layer of lonsdaleite-structure carbon of thickness 20 µm containing 4×10¹⁵ dopant atoms per cm³
functional: VASP (mBJ)
electrical breakdown voltage: 3790 V
electric field for an electron ionisation coefficient of 10⁴ cm⁻¹: 6.21 MV/cm
hole impact ionization threshold energy: 7.21 eV

20 µm, 4×10¹⁵ cm⁻³ doped 3C-Al3GaN4 drift region
functional: VASP (PBE)
electrical breakdown voltage: 3640 V
critical breakdown field: 2.67 MV/cm
log10(J_tunnel) at V_BR: -9.65 A/cm²
hole impact ionization threshold energy: 4.02 eV

20 µm thick, 2.2×10¹⁶ cm⁻³ doped wurtzite AlGaN2 drift region
functional: PBE bands corrected to HSE06 with PBE electron-phonon scattering, in energy-diffusion and device equations
electrical breakdown voltage: 1730 V
critical breakdown field: 3.98 MV/cm

0.65 µm of Al3InP4, doped to 1e15 cm⁻³
functional: diode avalanche simulation with ionisation coefficients from HSE06-matched PBE bands and PBE phonons
electrical breakdown voltage: 46.3 V

32 µm, 2×10¹⁵ cm⁻³ doped 3C-GaN drift region
functional: PBE bands corrected to HSE06 with PBE electron-phonon scattering, in energy-diffusion and device equations
electrical breakdown voltage: 2800 V

1.1 µm, 1×10¹⁵ cm⁻³ doped AlP layer
functional: VASP (PBE)
electrical breakdown voltage: 62.2 V
impact ionisation threshold for electrons: 3.20 eV

1 µm, 1×10¹⁵ cm⁻³ doped InP layer
functional: diode avalanche simulation with ionisation coefficients from HSE06-matched PBE bands and PBE phonons
electrical breakdown voltage: 46.4 V

0.6 µm, 1×10¹⁵ cm⁻³ doped Al3GaAs4 layer
functional: VASP (PBE)
electrical breakdown voltage: 24.2 V
log10(J_tunnel) at V_BR: -16.7 A/cm²
e⁻ drift velocity at breakdown: 0.626 10⁷ cm/s
field at which the hole impact ionization coefficient reaches 10⁴ cm⁻¹: 0.408 MV/cm

20 µm, 2×10¹⁵ cm⁻³ doped 3C-BP drift region
functional: Quantum ESPRESSO (PBE)
electrical breakdown voltage: 489 V
critical breakdown field: 0.614 MV/cm
electric field for an electron ionisation coefficient of 10⁴ cm⁻¹: 0.762 MV/cm

1.15 µm, 1×10¹⁵ cm⁻³ doped AlGaAs2 layer
functional: VASP (mBJ)
electrical breakdown voltage: 47.2 V
field at which the hole impact ionization coefficient reaches 10⁴ cm⁻¹: 0.456 MV/cm

10 µm, 2×10¹⁵ cm⁻³ doped 3C-SiC drift region
functional: Quantum ESPRESSO (PBE)
electrical breakdown voltage: 725 V
critical breakdown field: 0.900 MV/cm
electric field for an electron ionisation coefficient of 10⁴ cm⁻¹: 1.01 MV/cm

7e15 cm-3 doped 2H-BP of thickness 10 µm
functional: VASP (PBE)
electrical breakdown voltage: 336 V
critical breakdown field: 0.972 MV/cm
electric field for an electron ionisation coefficient of 10⁴ cm⁻¹: 1.13 MV/cm